{"compound": "Cd2AgGaTe4", "space_group": "I-42m", "method": "DFT-LDA", "electron band mass [m0]": 0.04}
{"compound": "Rh4SbAs3Se4", "space_group": "R3", "method": "optB86b-vdW", "electron band mass [m0]": 0.46}
{"compound": "Cd4S3Te", "space_group": "P-4m2", "method": "PBEsol+D3", "atomic volume [Å^3/atom]": 26.3}
{"compound": "Ag5Cu", "space_group": "P4/mmm", "method": "DFT (PBEsol)", "bulk elastic modulus [GPa]": 125}